Calculated properties

1. low-density amorphous InGaZnO₄ (5.53 g/cm³), Ga atom (bonded to 4 O at 1.84 to 1.92 Å), pristine structure from quench run 7: HSE06 on r2SCAN geometries (remark: such values missed their lab check; a learned potential made the glass; the sign means little, as η is near 1) C_Q (e²qQ/h) of ⁷¹Ga 12.3 MHz